Sc5InN6 [C2/m, monoclinic] (biaxially strained by +1% in the (100) plane) was studied in WC, where its energy difference ΔE with respect to the unstrained lattice equals 3.190 meV per atom and its average in-plane stress (tensile positive) equals 4.389 GPa.
InAlSb2 [R3m, rhombohedral] (shear strain of +4.5% between the [1-100] and [0001] directions) was studied in DFT (r2SCAN), where its energy difference ΔE with respect to the unstrained lattice equals 4.724 meV per atom and its shearing stress (τ) equals 1.032 GPa.
Within DFT-LDA, MoSeTe [R3m, rhombohedral] (biaxially strained by -1.2% in the (0001) plane) is found to have an energy difference ΔE with respect to the unstrained lattice of 3.836 meV per atom and an average in-plane stress (tensile positive) of -2.372 GPa.
Within PET-OMat-S (machine-learned potential), Ni2GeSi [P2_1, monoclinic] (-2.4% equibiaxial strain in (001), other strain components zero) is found to have an energy difference ΔE with respect to the unstrained lattice of 15.41 meV per atom and an average in-plane stress (tensile positive) of -8.909 GPa.
Within MACE-MPA-0 (machine-learned potential), Cs2BrI [P4/mmm] (-1% biaxial strain in the (001) plane) is found to have an energy difference ΔE with respect to the unstrained lattice of 0.729 meV per atom and an average in-plane stress (tensile positive) of -0.258 GPa.
Co4GeSi3 [R3, rhombohedral] (biaxially strained by -3.6% in the (10-10) plane) was studied in DFT (PBEsol), where its energy difference ΔE with respect to the unstrained lattice equals 40.70 meV per atom and its average in-plane stress (tensile positive) equals -17.00 GPa.
rhombohedral antimony (uniaxial [0001] strain of +1.5%, laterally clamped) was studied in DFT (PBEsol), where its energy difference ΔE with respect to the unstrained lattice equals 0.464 meV per atom and its longitudinal stress in uniaxial tension (+) or compression (−) equals 0.743 GPa.
Within Tersoff (force field), open-framework silicon (Si24) [Cmcm, orthorhombic] (uniaxial [010] strain of -3.6%, laterally clamped) is found to have an energy difference ΔE with respect to the unstrained lattice of 14.43 meV per atom and a longitudinal stress in uniaxial tension (+) or compression (−) of -5.927 GPa.
Within DFT (PBEsol), TlInS2-III [P63/mmc] (+1% biaxial strain in the (11-20) plane) is found to have an energy difference ΔE with respect to the unstrained lattice of 1.068 meV per atom and an average in-plane stress (tensile positive) of 0.918 GPa.
Within AM05, h-magnesium oxide (+2.25% uniaxial strain parallel to [0001]) is found to have an energy difference ΔE with respect to the unstrained lattice of 3.526 meV per atom and a longitudinal stress in uniaxial tension (+) or compression (−) of 4.310 GPa.
niobium iron antimonide half-Heusler (uniaxial [001] strain of +4.5%, laterally clamped) was studied in DFT (PBEsol), where its energy difference ΔE with respect to the unstrained lattice equals 32.84 meV per atom and its longitudinal stress in uniaxial tension (+) or compression (−) equals 12.98 GPa.
layered perovskite Sr2MoO4 [I4/mmm, tetragonal] (biaxially strained by -3% in the (001) plane) was studied in PET-OMAD-S (machine-learned potential), where its energy difference ΔE with respect to the unstrained lattice equals 27.26 meV per atom and its average in-plane stress (tensile positive) equals -11.52 GPa.
Within SevenNet-0 (machine-learned potential), NiPt3Si4 [Pm, monoclinic] (biaxially strained by +1% in the (100) plane) is found to have an energy difference ΔE with respect to the unstrained lattice of 1.443 meV per atom and an average in-plane stress (tensile positive) of 1.569 GPa.
Within SevenNet-l3i5 (machine-learned potential), CdZnSn2O6 [R3, rhombohedral] (biaxially strained by -0.75% in the (10-10) plane) is found to have an energy difference ΔE with respect to the unstrained lattice of 0.846 meV per atom and an average in-plane stress (tensile positive) of -1.424 GPa.
InAlN2 [P3m1, trigonal] (biaxially strained by +1.6% in the (0001) plane) was studied in WC, where its energy difference ΔE with respect to the unstrained lattice equals 6.237 meV per atom and its average in-plane stress (tensile positive) equals 4.657 GPa.
In6GaTe6Se [R3m] (+1% biaxial strain in the (0001) plane) was studied in PET-MAD-S 1.6 (machine-learned potential), where its energy difference ΔE with respect to the unstrained lattice equals 1.101 meV per atom and its average in-plane stress (tensile positive) equals 0.590 GPa.
MgZnSn4O10 [Amm2, orthorhombic] (biaxially strained by +2% in the (001) plane) was studied in rigid-ion Morse (force field), where its energy difference ΔE with respect to the unstrained lattice equals 9.592 meV per atom and its average in-plane stress (tensile positive) equals 5.755 GPa.
Within GFN1-xTB (tight binding), SnSi3CGe3 [Cm, monoclinic] (-1% uniaxial strain parallel to [100]) is found to have an energy difference ΔE with respect to the unstrained lattice of 0.719 meV per atom and a longitudinal stress in uniaxial tension (+) or compression (−) of -1.151 GPa.
Within PET-OMat-S (machine-learned potential), a 2D sheet of MnBiSbTe4 (biaxial strain ε∥ = +1.2%) is found to have an energy difference ΔE with respect to the unstrained lattice of 2.029 meV per atom and an average in-plane stress (tensile positive) of 1.131 N/m.
Within PET-OMat-S (machine-learned potential), In2MnFeO6 [P-6m2, hexagonal] (biaxially strained by +3% in the (0001) plane) is found to have an energy difference ΔE with respect to the unstrained lattice of 17.60 meV per atom and an average in-plane stress (tensile positive) of 7.219 GPa.
Within EAM (force field), CoFe [Imma, orthorhombic] (biaxially strained by -0.8% in the (001) plane) is found to have an energy difference ΔE with respect to the unstrained lattice of 1.679 meV per atom and an average in-plane stress (tensile positive) of -3.019 GPa.
Within DFT (PBE), TiNbGeSi3 [C2, monoclinic] (+0.5% uniaxial strain parallel to [100]) (remark: doubtful: it includes the strain energy of another functional's geometry) is found to have an energy difference ΔE with respect to the unstrained lattice of -1.208 meV per atom.
Within PET-MAD-S 1.6 (machine-learned potential), a sheet of SnZnTe2 (+1.5% biaxial strain in its plane) is found to have an energy difference ΔE with respect to the unstrained lattice of 3.474 meV per atom and an average in-plane stress (tensile positive) of 0.906 N/m.
cubic barium titanate (biaxially strained by -2.4% in the (001) plane) was studied in DFT (PBEsol), where its energy difference ΔE with respect to the unstrained lattice equals 17.82 meV per atom and its average in-plane stress (tensile positive) equals -9.683 GPa.
W3MnCo4P4 [Pm, monoclinic] (+1.6% equibiaxial strain in (010), other strain components zero) was studied in DFT (PBEsol) (remark: doubtful), where its energy difference ΔE with respect to the unstrained lattice equals 8.749 meV per atom and its average in-plane stress (tensile positive) equals 8.505 GPa.
Within PW91, InGaO3 [R3c, rhombohedral] (+3% equibiaxial strain in (11-20), other strain components zero) is found to have an energy difference ΔE with respect to the unstrained lattice of 19.41 meV per atom and an average in-plane stress (tensile positive) of 8.174 GPa.
La3NbO7 [Cmcm] (+1% biaxial strain in the (001) plane) was studied in PET-OMat-S+D3(BJ) (machine-learned potential), where its energy difference ΔE with respect to the unstrained lattice equals 2.368 meV per atom and its average in-plane stress (tensile positive) equals 2.415 GPa.
Within optB86b-vdW, Cd2HgS2Se [P3m1, trigonal] (biaxially strained by -0.8% in the (0001) plane) is found to have an energy difference ΔE with respect to the unstrained lattice of 0.913 meV per atom and an average in-plane stress (tensile positive) of -0.644 GPa.
Within GFN1-xTB (tight binding), brookite titanium dioxide (+2.4% equibiaxial strain in (001), other strain components zero) is found to have an energy difference ΔE with respect to the unstrained lattice of 11.06 meV per atom and an average in-plane stress (tensile positive) of 7.297 GPa.
Within PET-OMat-S+D3(BJ) (machine-learned potential), In2PAs [P3m1, trigonal] (biaxially strained by +1% in the (0001) plane) is found to have an energy difference ΔE with respect to the unstrained lattice of 2.046 meV per atom and an average in-plane stress (tensile positive) of 1.192 GPa.
Within DFT (PBEsol), BaHgPb [C2/m] (+4.5% biaxial strain in the (001) plane) is found to have an energy difference ΔE with respect to the unstrained lattice of 25.81 meV per atom and an average in-plane stress (tensile positive) of 2.721 GPa.
CdZn3S3Se [R3m, rhombohedral] (uniaxial [0001] strain of -1.5%, laterally clamped) was studied in DFT (PBEsol), where its energy difference ΔE with respect to the unstrained lattice equals 2.077 meV per atom and its longitudinal stress in uniaxial tension (+) or compression (−) equals -1.832 GPa.